Calculated properties

Within optB88-vdW//rev-vdW-DF2, *(CH3)3CN → *CH3C(CH2)(CH3)N + *H on Mo3Si(110) (Si-terminated) (remark: the same calculation in rev-vdW-DF2 missed its lab check) is found to have an activation barrier relative to the adsorbed reactant of 1.42 eV.
The reaction Ge-O-H* + HfCl4 → Ge-O-HfCl3* + HCl (next cycle's ligand exchange; following O-H* + GeCl4 → O-GeCl3* + HCl and then O-GeCl3* + H2O → O-GeCl2(OH)* + HCl and then O-GeCl2(OH)* + H2O → O-GeCl(OH)2* + HCl and then O-GeCl(OH)2* + H2O → O-Ge(OH)3* + HCl; the grafted Ge is bonded to one O of the surface) on silanol-terminated SiO2(101) in the α-cristobalite structure, αOH = 4.9 OH/nm² (single silanols only) (1.63 nm² surface cell) was studied in ωB97M-V//r2SCAN+rVV10 (remark: not checked against measurements), where its pre-reaction adsorption energy, negative when bound equals -1.61 eV, its energy of reaction between isolated reactants and isolated products equals -0.42 eV, its reaction energy from separated reactants to separated products, best site found equals -0.66 eV, its ΔE_rxn from the separated reactants to the adsorbed products, prior to desorption equals -0.87 eV and its E_des (product) equals 0.44 eV.